First-principles data

crystal & symmetry & theory & remark & excess enthalpy over a mechanical mixture of P-3m1 SnSe$_2$ and P-3m1 VSe$_2$ [meV/atom] \\
\hline
VSn3Se8 & P-3m1 & BEEF-vdW & doubtful: the cell and its end members may not have kept one structure & 58.89 \\